According to r2SCAN meta-GGA, Al7Cu [P-1, #2] (at the lattice parameters of AgAl7) has a density of states within about 0.2 eV of the Fermi level of 0.342 states/eV per atom.
According to r2SCAN meta-GGA, TaLi2NaO4 [C2/m, #12] has a density of 5.451 g/cm³, a mean distance to the nearest neighbour of 2.024 Å, a lattice constant b of 3.107 Å, a lattice constant c of 5.585 Å, a β of the conventional cell of 109.9 ° and a mean distance from Na to its 6 nearest neighbours of 2.324 Å.
At the GGA-PBEsol level, Al3GaP3As [Pmm2, #25] shows a static permittivity of 11.3.
According to vdW-DF-cx, hexagonal lanthanum sesquioxide (+1% uniaxial strain parallel to [1-100]) has an energy relative to the unstrained cell of 0.564 meV/atom and a uniaxial stress, positive in tension of 1.116 GPa.
At the HSE06 hybrid DFT level, TiSnGe2Te2 [P4mm, #99] shows an energy of formation of -0.16 eV per atom.
According to r2SCAN+D3(BJ), Hf4Se4Te3S [P3m1] has a computed band gap of 0.21 eV.
According to GGA-PBEsol, TiNbCN [P-6m2, #187] has a lowest optical phonon at the zone centre (negative if imaginary) of 119.7 cm⁻¹, a resistivity from phonons at 300 K (in the basal plane) of 30.80 μΩ cm, a resistivity from phonons at 300 K (along c) of 63.34 μΩ cm, an electron-phonon coupling constant λ of 0.486 and an electrons' mean free path at 300 K of 3.979 nm.
According to GFN1-xTB (tight binding), InB5P6 [R3, #146] has a volume of 14.1 Å³ per atom.
According to HSE06 hybrid DFT, Ga5As4Sb [R3m, #160] has a computed band gap of 0.44 eV.
At the SevenNet-l3i5 (machine-learned potential) level, SnZn6O8 [Fm-3m, #225] shows an energy of formation of -1.33 eV per atom.
According to optB88-vdW, Pd3Ge2 [P-3m1, #164] has a density of states within about 0.2 eV of the Fermi level of 0.599 states/eV per atom.
According to HSE06 hybrid DFT, NiAsTe [Pmn21] has a density of states within about 0.2 eV of the Fermi level of 0.425 states/eV per atom, a shear modulus (Hill average) of 45.79 GPa, a Young's modulus (Hill average) of 119.4 GPa, a Poisson's ratio (Hill average) of 0.303, a longitudinal speed of sound in a polycrystal of 4.631 km/s and a transverse speed of sound in a polycrystal of 2.461 km/s.
In the lab, BiNbO4 (phase not stated) shows a static permittivity of 43 (ceramic, at microwave frequency, Nb may be partly substituted by V). At the GGA-PBEsol level, BiNbO4 [P2/c] shows a static permittivity of 51.4.
At the PBEsol+DMFT level, TiZr3N4 [Pmm2, #25] shows a largest lasting moment of a d shell in the paramagnet of 0.081 μB, a largest instantaneous moment of a d shell of 1.400 μB and a mass enhancement of the quasiparticles of 1.057.
According to DFT-LDA, Ni2PtCoGeSi [P4mm, #99] has a volume of 12.0 Å³ per atom.
According to r2SCAN+D3(BJ), Au2N2C2SO [Pm, #6] (biaxially strained by +1% in the (001) plane) has a lowest optical phonon at the zone centre (negative if imaginary) of 38.13 cm⁻¹.